Calculated properties

According to r²SCAN with spin–orbit coupling, hole transport in tetragonal Ag₂BeSnSe₄ (#121) (remark: The undoped crystal's own electrons and holes change the coefficient by 10 μV/K or more up to 10¹⁸ per cm³ at 300 K, up to 10¹⁹ at 600 K and up to 10²⁰ at 900 K, and the second set's often at heavier doping and lower temperature too. Those values, of which some even have their sign reversed, hang on the gap, and on giving electrons and holes the same relaxation time. r2SCAN usually makes a gap too narrow. HSE06 gives these bands a gap of 0.64 eV) has a maximum PF/τ at room temperature of 16 ×10¹⁰ W/(m K² s), a maximum PF/τ at 600 K of 39 ×10¹⁰ W/(m K² s) and a maximum PF/τ at 900 K of 54 ×10¹⁰ W/(m K² s).